1. HgAl2S4 (I-4), at 2 GPa: PBEsol hole effective mass (harmonic mean over directions) 0.478 mₑ
2. GeZrSi2O8 (I-4, tetragonal): PBE (remark: doubtful) hole effective mass (harmonic mean over directions) 1.364 mₑ